{"formula": "cubic La2Hf2O7(110) deposited on cubic YNiBi(110)", "xc": "r2SCAN+rVV10 with HSE06 band edges", "barrier height for holes going from La2Hf2O7 to YNiBi [eV]": -4.81, "barrier height for electrons going from YNiBi to La2Hf2O7 [eV]": 0.87}
{"formula": "rhombohedral Sb(0001)/hexagonal InGaO3(0001) Schottky contact", "xc": "r2SCAN+rVV10 with HSE06 band edges", "remark": "this method failed a lab check: a barrier's change between two metals on one substrate", "Schottky barrier to the conduction band [eV]": -0.33, "Schottky barrier to the valence band [eV]": 3.63}
{"formula": "orthorhombic Al4CO4(010) deposited on orthorhombic PbO(100)", "xc": "r2SCAN+rVV10 with HSE06 band edges", "barrier height for holes going from Al4CO4 to PbO [eV]": -2.39, "barrier height for electrons going from PbO to Al4CO4 [eV]": -0.08}
{"formula": "cubic CdTe(100) on a monoclinic Y2SiO5(10-1) substrate", "xc": "r2SCAN+rVV10", "work of interfacial separation [J/m²]": 0.62, "smallest cross-interface atomic separation [angstrom]": 2.31, "interface dipole [eV]": 0.19}